Simulation summary

Calculations on the (100) surface of orthorhombic LaScO3 (Pnma) (5.8 Å film) with r²SCAN+D3(BJ) yield a CBM depth below vacuum of 1.8 eV.
With GGA-PBEsol, we obtain for a NiW(1 1 0) slab (P4/mmm) (9.4 Å film) a specific surface energy of 3.1 J/m^2.